Computed values

Cu [Fm-3m], Cl-P pair (Cl on Cu's site and P on Cu's site), 108-site supercell by DFT-r2SCAN (remark: this method missed its lab check on indium's pairs in Cu and Ag; the two sharing one site, which wasn't tried, may be lower) => binding energy of the lowest-energy configuration found (positive = attractive) 0.219 eV